First-principles data

## In2GaAl3As6 in No. 157, neutral Al antisite on the As site (next to 1 Al, 1 Ga and 2 In), 36-atom supercell, referenced to the pure elements
PBEsol results
remark: doubtful
defect formation energy: 2.51 eV

## Sc2Se3 in No. 12, I substituting for Se (site 1 of 2), sublattice concentration 1/18
HSE06 results
calculated largest gap near E_F: 1.460 eV
calculated E_LUMO − E_HOMO: 0.000 eV
experiment: undoped Sc2Se3 (Fddd): band gap = 2.13 eV

## RuWO5 in Pmma, (110) surface, 4.0 Å film
PET-OMAD-S (machine-learned potential) results
surface formation energy: 1.43 J/m²

## Pd6S in No. 163
PBEsol results
DOS within ~0.4 eV of E_F: 0.646 states/eV per atom

## InAl2NAs2 in No. 8, Si substituting for N, sublattice concentration 1/6
MACE-MPA-0 (machine-learned potential) results
ΔE_sub: 2.23 eV

## pyrite PtN2, Ta substituting for Pt, sublattice concentration 1/8
PBEsol results
calculated largest gap near E_F: 0.361 eV
calculated E_LUMO − E_HOMO: 0.000 eV

## TiNbSe in No. 129, free-standing 2D crystal, 1L
rVV10 results
formation energy: -0.64 eV atom⁻¹

## AmCl3 in P63/m
PBEsol+SOC results
remark: doubtful
DOS within ~0.2 eV of E_F: 1.645 states/eV per atom

## SiBiTe3, free-standing 2D crystal
HSE06+SOC results
calculated largest gap near E_F: 1.307 eV
calculated E_LUMO − E_HOMO: 1.307 eV

## SrSe3 in No. 113
AM05 results
electron effective mass m*: 0.53 m_e

## Gd3InO6 in No. 148, Sn substituting for In (site 2 of 2), sublattice concentration 1/4
r²SCAN results
ΔE_sub: 1.74 eV

## ZB GaAs, vanadium substituting for Ga, sublattice concentration 1/16
LDA results
remark: doubtful: it includes the strain energy of another functional's geometry
ΔE_sub: 1.68 eV

## Ru7Co in P-6m2
PBEsol results
remark: without LO-TO splitting
highest phonon wavenumber at q = 0 (without LO–TO splitting): 280 1/cm

## TiPd6In in No. 123, Nb substituting for Ti, sublattice concentration 1/4
r2SCAN+rVV10 results
DOS within ~0.4 eV of E_F: 0.365 states/eV per atom

## Ru3Co5Ni2 in No. 8
PBEsol+DMFT results
calculated E_gap: 0.00 eV

## Mn6Fe6Co2Ni in No. 8
r²SCAN results
DOS within ~0.4 eV of E_F: 1.431 states/eV per atom
alloy formation enthalpy from the R3m parent compounds Mn2Fe2Ni and Mn2Fe2Co: 3.413 meV/atom